Computed values

According to r2SCAN + spin-orbit coupling, holes in SrGe2 in P-3m1 (remark: The undoped crystal's own electrons and holes change the coefficient by 10 μV/K or more up to 10²⁰ per cm³ at 300 K, up to 10²⁰ at 600 K and up to 10²⁰ at 900 K, and the second set's often at heavier doping and lower temperature too. Those values, of which some even have their sign reversed, hang on the overlap, and on giving electrons and holes the same relaxation time. r2SCAN can close a real gap. HSE06 gives these bands no gap) has a thermopower S with 1e+18 carriers/cm³ at 300 K of -19 uV/K, a thermopower S with 1e+19 carriers/cm³ at 300 K of -18 uV/K, a thermopower S with 1e+20 carriers/cm³ at 300 K of -13 uV/K and a thermopower S with 1e+21 carriers/cm³ at 300 K of 10 uV/K.
According to HSE06 + spin-orbit coupling, hole carriers in CaTe<sub>3</sub>O<sub>8</sub> in C2/c, No. 15 has a thermopower S with 1e+18 carriers/cm³ at 300 K of 683 uV/K, a thermopower S with 1e+19 carriers/cm³ at 300 K of 485 uV/K, a thermopower S with 1e+20 carriers/cm³ at 300 K of 287 uV/K and a thermopower S with 1e+21 carriers/cm³ at 300 K of 92 uV/K.
According to r2SCAN+U + spin-orbit coupling, electrons in the conduction band of W<sub>3</sub>Ca<sub>2</sub>O<sub>8</sub> in Cm, No. 8 has a thermopower S with 1e+18 carriers/cm³ at 300 K of -757 uV/K, a thermopower S with 1e+19 carriers/cm³ at 300 K of -559 uV/K, a thermopower S with 1e+20 carriers/cm³ at 300 K of -361 uV/K and a thermopower S with 1e+21 carriers/cm³ at 300 K of -166 uV/K.
At the HSE06 + spin-orbit coupling level, holes in α-Sn2P2O7 in P21/c shows a thermopower S with 1e+18 carriers/cm³ at 300 K of 632 uV/K, a thermopower S with 1e+19 carriers/cm³ at 300 K of 435 uV/K, a thermopower S with 1e+20 carriers/cm³ at 300 K of 246 uV/K and a thermopower S with 1e+21 carriers/cm³ at 300 K of 93 uV/K.
At the HSE06 + spin-orbit coupling level, hole carriers in Sn<sub>2</sub>SrAs<sub>2</sub> in R-3m, No. 166 shows a thermopower S with 1e+18 carriers/cm³ at 300 K of -72 uV/K, a thermopower S with 1e+19 carriers/cm³ at 300 K of 134 uV/K and a thermopower S with 1e+20 carriers/cm³ at 300 K of 74 uV/K.
At the r2SCAN + spin-orbit coupling level, holes in La4Se7S in P1 (remark: The undoped crystal's own electrons and holes change the coefficient by 10 μV/K or more up to 10¹⁹ per cm³ at 600 K and up to 10¹⁹ at 900 K, and the second set's often at heavier doping and lower temperature too. Those values hang on the gap, and on giving electrons and holes the same relaxation time. r2SCAN usually makes a gap too narrow) shows a thermopower S with 1e+18 carriers/cm³ at 300 K of 542 uV/K, a thermopower S with 1e+19 carriers/cm³ at 300 K of 345 uV/K, a thermopower S with 1e+20 carriers/cm³ at 300 K of 158 uV/K and a thermopower S with 1e+21 carriers/cm³ at 300 K of 23 uV/K.
At the HSE06 + spin-orbit coupling level, electrons in the conduction band of YLa<sub>5</sub>N<sub>6</sub> in C2/m, No. 12 shows a thermopower S with 1e+18 carriers/cm³ at 300 K of -450 uV/K, a thermopower S with 1e+19 carriers/cm³ at 300 K of -256 uV/K, a thermopower S with 1e+20 carriers/cm³ at 300 K of -96 uV/K and a thermopower S with 1e+21 carriers/cm³ at 300 K of -22 uV/K.
At the HSE06 + spin-orbit coupling level, electrons in the conduction band of ordered ZnTe<sub>0.2</sub>Se<sub>0.8</sub> in R3m, No. 160 shows a thermopower S with 1e+18 carriers/cm³ at 300 K of -239 uV/K, a thermopower S with 1e+19 carriers/cm³ at 300 K of -85 uV/K and a thermopower S with 1e+20 carriers/cm³ at 300 K of -23 uV/K.
According to r2SCAN + spin-orbit coupling, electrons in the conduction band of TiKPSe<sub>5</sub> in C2/m, No. 12 (remark: The undoped crystal's own electrons and holes change the coefficient by 10 μV/K or more up to 10¹⁹ per cm³ at 900 K, and the second set's often at heavier doping and lower temperature too. Those values hang on the gap, and on giving electrons and holes the same relaxation time. r2SCAN usually makes a gap too narrow. HSE06 gives these bands a gap of 1.63 eV) has a thermopower S with 1e+18 carriers/cm³ at 300 K of -627 uV/K, a thermopower S with 1e+19 carriers/cm³ at 300 K of -429 uV/K, a thermopower S with 1e+20 carriers/cm³ at 300 K of -232 uV/K and a thermopower S with 1e+21 carriers/cm³ at 300 K of -46 uV/K.
According to HSE06 + spin-orbit coupling, hole carriers in barium pyrovanadate in C2/m, No. 12 has a thermopower S with 1e+18 carriers/cm³ at 300 K of 680 uV/K, a thermopower S with 1e+19 carriers/cm³ at 300 K of 482 uV/K, a thermopower S with 1e+20 carriers/cm³ at 300 K of 290 uV/K and a thermopower S with 1e+21 carriers/cm³ at 300 K of 127 uV/K.
At the r2SCAN + spin-orbit coupling level, electrons in the conduction band of ZrTeO<sub>5</sub> in C2/c, No. 15 shows a thermopower S with 1e+18 carriers/cm³ at 300 K of -427 uV/K, a thermopower S with 1e+19 carriers/cm³ at 300 K of -235 uV/K and a thermopower S with 1e+20 carriers/cm³ at 300 K of -82 uV/K.
According to r2SCAN + spin-orbit coupling, hole carriers in Ag<sub>3</sub>AsSe<sub>4</sub> in I-42m, No. 121 (remark: The undoped crystal's own electrons and holes change the coefficient by 10 μV/K or more up to 10¹⁹ per cm³ at 300 K, up to 10²⁰ at 600 K and up to 10²⁰ at 900 K, and the second set's often at heavier doping and lower temperature too. Those values, of which some even have their sign reversed, hang on the gap, and on giving electrons and holes the same relaxation time. r2SCAN usually makes a gap too narrow. HSE06 gives these bands a gap of 0.56 eV) has a thermopower S with 1e+18 carriers/cm³ at 300 K of -33 uV/K, a thermopower S with 1e+19 carriers/cm³ at 300 K of 214 uV/K, a thermopower S with 1e+20 carriers/cm³ at 300 K of 194 uV/K and a thermopower S with 1e+21 carriers/cm³ at 300 K of 93 uV/K.